{"compound": "SnGe7Te8", "space_group": "R3m", "system": "antisite tin on the germanium sublattice, site 9b at 0.17 0.83 0.33, in the growth that favours it most", "method": "r2SCAN+rVV10 with HSE06 band edges", "formation energy with Fermi level in mid gap [eV]": 0.03}
{"compound": "Li5TaO5", "space_group": "C2/m", "system": "tungsten on the tantalum site, in the growth that favours it most", "method": "r2SCAN with HSE06 band edges", "formation energy with Fermi level in mid gap [eV]": -0.42}